DFT results

Within PBE, In<sub>3</sub>GaSe<sub>4</sub> (I-42m) is found to have a lowest optical phonon at the zone centre (negative if imaginary) of -26.47 cm⁻¹. Cd2Sb2O7 (C2/m) was studied in PBEsol, where its formation energy equals -1.05 eV per atom. Within PBEsol, Sc<sub>2</sub>InN<sub>3</sub> (P4/mmm) ([001] axis strained uniaxially by +3%) is found to have a lowest optical phonon at the zone centre (negative if imaginary) of 89.14 cm⁻¹. MnCoSn<sub>4</sub> (I422) was studied in r²SCAN (remark: not the ground state), where its density of states within about 0.2 eV of the Fermi level equals 0.549 states/eV per atom, its spin polarisation near the Fermi level equals -19.38 % and its largest spin moment on one atom equals 3.363 μB. Co4HfTaGe4 (Cmmm) was studied in r²SCAN, where its density of states within about 0.2 eV of the Fermi level equals 0.499 states/eV per atom. Within PBE, NiCu2Be (P4/mmm) (on the lattice of NiCu2Zn) is found to have a density of states within about 0.2 eV of the Fermi level of 0.312 states/eV per atom, a mean Fermi velocity of 6.139 10⁵ m/s and a largest spin moment on one atom of 0.000 μB. Ni<sub>3</sub>Al<sub>5</sub> (P4/mmm) ((001)-plane biaxial strain: +2%) was studied in EAM (force field) (remark: doubtful: it relaxed to a cell whose proportions differ from the given one's by over 8%), where its volume equals 12.5 Å³ per atom. Within PBE, LiRuN (P63mc) (remark: doubtful) is found to have a static dielectric constant of 30.3.